Compound & System & Method & Remark & Result \\
\hline
amorphous InGaZnO$_4$ (a-InGaZnO$_4$) & O atom (bonded to 1 In and 3 Zn; 2.89 Å from the defect) at interstitial H (charge -1; as H on metal; nearest metals Zn at 1.7 Å, Zn at 1.7 Å, Ga at 2.8 Å, Zn at 3.4 Å and Ga at 3.5 Å) & LAK on r2SCAN geometries & such values missed their lab check; a learned potential made the glass; usually not the lowest form at this charge; includes a lasting rearrangement of the glass & electric quadrupole coupling constant C_Q of the O-17 nucleus -2.21 MHz \\
non-crystalline In–Ga–Zn oxide with [In]:[Ga]:[Zn] = 10:1:1 & O atom (bonded to 4 In; 3.27 Å from the defect) at interstitial H (charge -1; as a hydroxyl; nearest metals In at 2.6 Å, In at 2.6 Å, In at 2.6 Å, In at 2.7 Å and In at 3.4 Å) & HSE06 on r2SCAN geometries & such values missed their lab check; a learned potential made the glass; it may ionize in a larger cell; metals trap two of the electrons, and in HSE06 such forms are almost never as stable as charge +1; the sign means little, as η is near 1 & electric quadrupole coupling constant C_Q of the O-17 nucleus 2.63 MHz \\
Ga-Zn-O in the amorphous phase (Ga:Zn at. ratio 1:5) & O atom (bonded to 4 Zn; 3.21 Å from the defect) at an O vacancy holding one H (charge -1; as H on metal; the missing O was bonded to 4 Zn; nearest metals Zn at 1.8 Å, Zn at 1.8 Å, Zn at 2.2 Å, Zn at 2.7 Å and Zn at 3.3 Å) & HSE06 on r2SCAN geometries & such values missed their lab check; a learned potential made the glass; metals trap two of the electrons, and in HSE06 such forms are almost never as stable as charge +1 & electric quadrupole coupling constant C_Q of the O-17 nucleus -2.02 MHz \\
amorphous In-Ga-Zn oxide (In:Ga:Zn = 1:2:1) & O atom (bonded to 2 Ga and 2 Zn; 3.03 Å from the defect) at an O vacancy (charge +2; the missing O was bonded to 1 In, 2 Ga and 1 Zn; nearest metals Ga at 2.4 Å, Zn at 2.5 Å, In at 2.5 Å, Ga at 2.8 Å and Ga at 3.6 Å) & HSE06 on r2SCAN geometries & such values missed their lab check; a learned potential made the glass & electric quadrupole coupling constant C_Q of the O-17 nucleus 2.62 MHz \\
non-crystalline In–Ga–Zn oxide with [In]:[Ga]:[Zn] = 2:1:2 & O atom (bonded to 1 Ga and 2 Zn at 1.80 to 2.01 Å), no defects, quench #3 & r2SCAN with semicore states & such values missed their lab check; a learned potential made the glass; the sign means little, as η is near 1 & electric quadrupole coupling constant C_Q of the O-17 nucleus 3.22 MHz \\
In-Ga-O in the amorphous phase (In:Ga at. ratio 3:1) & O atom (bonded to 2 In and 1 Ga; 3.54 Å from the defect) at an O vacancy (charge +2; the missing O was bonded to 3 In; nearest metals In at 2.3 Å, In at 2.5 Å, In at 2.6 Å, In at 2.6 Å and Ga at 3.5 Å) & HSE06 on r2SCAN geometries & such values missed their lab check; a learned potential made the glass & electric quadrupole coupling constant C_Q of the O-17 nucleus -2.92 MHz \\
Ga-Zn-O in the amorphous phase (Ga:Zn at. ratio 2:1) & O atom (bonded to 2 Ga and 1 Zn; 3.00 Å from the defect) at interstitial H (charge +1; as a hydroxyl; nearest metals Ga at 2.2 Å, Ga at 2.3 Å, Ga at 2.6 Å, Ga at 2.8 Å and Ga at 3.4 Å) & LAK on r2SCAN geometries & such values missed their lab check; a learned potential made the glass & electric quadrupole coupling constant C_Q of the O-17 nucleus 4.95 MHz \\
amorphous Ga-Zn oxide (Ga:Zn = 1:2) & O atom (bonded to 2 Ga and 2 Zn; to 2 Ga and 1 Zn without the defect; 2.66 Å from the defect) at an O vacancy holding two H (charge 0; as two H on metals; the missing O was bonded to 2 Ga and 1 Zn; nearest metals Ga at 1.8 Å, Zn at 2.0 Å, Zn at 2.5 Å, Zn at 2.6 Å and Zn at 3.5 Å) & r2SCAN & such values missed their lab check; a learned potential made the glass; includes a lasting rearrangement of the glass & electric quadrupole coupling constant C_Q of the O-17 nucleus 3.75 MHz; asymmetry parameter η of the electric field gradient tensor 0.64 \\
non-crystalline In–Ga–Zn oxide with [In]:[Ga]:[Zn] = 1:3:2 & O atom (bonded to 2 Ga and 1 Zn; 2.63 Å from the defect) at an O vacancy holding one H (charge -1; as H on metal; the missing O was bonded to 1 In, 1 Ga and 1 Zn; nearest metals Zn at 1.5 Å, Ga at 1.6 Å, In at 2.4 Å, Ga at 3.1 Å and Zn at 3.3 Å) & LAK on r2SCAN geometries & such values missed their lab check; a learned potential made the glass; the structure isn't a minimum in HSE06; metals trap two of the electrons, and in HSE06 such forms are almost never as stable as charge +1 & electric quadrupole coupling constant C_Q of the O-17 nucleus 3.98 MHz \\
non-crystalline In–Ga–Zn oxide with [In]:[Ga]:[Zn] = 1:3:6 & O atom (bonded to 1 Ga and 3 Zn; 3.67 Å from the defect) at an O vacancy (charge 0; the missing O was bonded to 1 Ga and 3 Zn; nearest metals Zn at 2.1 Å, Zn at 2.1 Å, Zn at 2.5 Å, Ga at 2.6 Å and Ga at 3.1 Å) & HSE06 on r2SCAN geometries & such values missed their lab check; a learned potential made the glass & electric quadrupole coupling constant C_Q of the O-17 nucleus 2.94 MHz \\
non-crystalline In–Ga–Zn oxide with [In]:[Ga]:[Zn] = 2:1:1 & O atom (bonded to 1 In, 1 Ga and 1 Zn; to 1 In, 1 Ga and 2 Zn without the defect; 3.92 Å from the defect) at an O vacancy holding two H (charge +2; as one H on metal and a hydroxyl; the missing O was bonded to 3 In; nearest metals In at 1.9 Å, In at 2.1 Å, In at 2.3 Å, In at 3.1 Å and Ga at 3.3 Å) & LAK on r2SCAN geometries & such values missed their lab check; a learned potential made the glass & electric quadrupole coupling constant C_Q of the O-17 nucleus 4.53 MHz \\
amorphous In-Zn oxide (In:Zn = 1:1) & O atom (bonded to 3 In at 2.05 to 2.20 Å), defect-free, quenched sample 2 & LAK on r2SCAN geometries & such values missed their lab check; a learned potential made the glass & electric quadrupole coupling constant C_Q of the O-17 nucleus 3.64 MHz \\